Simulation summary

tetragonal LaBiO2Se in I4mm by B3PW91 -> calculated direct gap Eg,dir 2.719 eV
orthorhombic Ag2GeTe2S in Cmc2_1, 1 GPa by B1WC -> calculated direct gap Eg,dir 1.005 eV